We ran r2SCAN+D3(BJ) on neutral Te<sub>i</sub> in trigonal ordered In<sub>0.25</sub>Ga<sub>0.75</sub>Te<sub>0.75</sub>S<sub>0.25</sub> (P3m1) (32-atom cell, μ<sub>i</sub> = μ<sub>i</sub>(pure element)) and found that its formation energy is 2.0 eV. We ran PBEsol+D3 on monoclinic AgInS<sub>2</sub>O<sub>8</sub> (C2/m) (remark: doubtful) and found that its harmonic mean of the directional hole effective masses is 4.099 m_0. When monoclinic ordered Ba<sub>0.5</sub>Sr<sub>0.5</sub>HfO<sub>3</sub> (Pm) is calculated with LDA, the effective mass of electrons is 0.53 m_0. When Br<sub>Te</sub> in kotulskite (PdTe) (substituted fraction x = 1/16) is calculated with LDA (remark: doubtful: it includes the strain energy of another functional's geometry), the energy of substitution is 0.0 eV. When Y<sub>La</sub> (15-fold site) in monoclinic La<sub>2</sub>Zn<sub>5</sub>Sn (P2<sub>1</sub>/m) (substituted fraction x = 1/8) is calculated with r2SCAN, the lattice parameter a is 4.506 Å, the unit-cell parameter b is 9.083 Å, the c-axis lattice parameter is 8.623 Å, the avg. dopant–NN distance (15 neighbors) is 3.205 Å and the ΔV<sub>atom</sub>/V<sub>atom</sub> is -1.352 %. We ran r2SCAN on a tetragonal Mg<sub>4</sub>CuZn(100) slab (I422) (film thickness 6.5 Å) and found that its mean NN distance is 2.652 Å, its film thickness measured between the outermost atomic centers is 5.182 Å and its shortest interatomic contact is 2.583 Å. When the (10-10) surface of YbFe2 (P63/mmc) (4.3 Å film) is calculated with HSE06, the electronic DOS in a window of about ±0.2 eV centered on the Fermi energy is 0.446 states/eV per atom, the spin polarization around the Fermi energy is -30.63 % and the largest on-site spin moment is 2.938 Bohr magnetons. We ran HSE06 on Zn<sub>Cu</sub> in hexagonal YbCuSb (P6<sub>3</sub>/mmc) (substituted fraction x = 1/8) (remark: doubtful) and found that its electronic DOS in a window of about ±0.4 eV centered on the Fermi energy is 0.239 states/eV per atom. We ran SOGGA11 on a neutral Rh-on-Co antisite in RhCoZnGa (F-43m) (32-atom cell, from the pure elements) and found that its formation energy is -0.8 eV. We ran MACE-MPA-0 (machine-learned potential) on CeAu4ZnGa (I-4m2, no. 119) and found that its E<sub>f</sub> is -0.5 eV per atom. We ran r2SCAN+D3(BJ)-ATM on an orthorhombic Zn<sub>2</sub>NI(001) slab (Pnma) (film thickness 11.8 Å) and found that its γ<sub>surf</sub> is 0.9 J/m^2. We ran r2SCAN on As<sub>Se</sub> (site 2 of 4) in triclinic TlSbSe<sub>2</sub> (P1) (substituted fraction x = 1/24) and found that its lattice parameter a is 4.136 Å, its unit-cell parameter b is 9.207 Å, its c-axis lattice parameter is 12.97 Å, its avg. dopant–NN distance (5 neighbors) is 3.042 Å and its ΔV<sub>atom</sub>/V<sub>atom</sub> is 0.000 %. When tetragonal RbKCaH<sub>4</sub> (I4mm) is calculated with PBEsol, the calculated largest gap near E<sub>F</sub> is 3.180 eV and the calculated energy gap between occupied and unoccupied states is 3.180 eV. We ran r2SCAN+SOC on Cd<sub>Al</sub> (next to 3 Al, 2 Ni and 3 Pt) in trigonal PtNi<sub>3</sub>Cu<sub>2</sub>Al<sub>4</sub> (P3m1) (substituted fraction x = 1/16) (remark: doubtful: it includes the strain energy of another functional's geometry) and found that its energy of substitution is 1.6 eV. We ran SCAN on gamma′-Fe<sub>3</sub>PtN and found that its magnetic moment is 1.8 μB/atom. In the lab, it shows a saturation moment per atom of 1.58 μB (fcc). We ran PET-OMat-S (machine-learned potential) on a neutral Cr vacancy in TaWCr2 (Fm-3m) (32-atom cell, from the pure elements) and found that its formation energy is 2.5 eV.